Simulation summary

AlGa3NAs3 [Amm2] / r2SCAN / DOS within ~0.2 eV of EF: 0.083 states/eV per atom
Ti3Pt2Si [P4/mmm], on the lattice of Ti3Pt2Ga / PBEsol / DOS within ~0.2 eV of EF: 0.911 states/eV per atom